Calculated properties

Task: estimate the r²SCAN result for MoAl2Cu3 (C2) (remark: doubtful: it includes the strain energy of another functional's geometry).
Answer: mixing energy relative to MoAl5 and MoCu5 in the R32 structure -23.28 meV per atom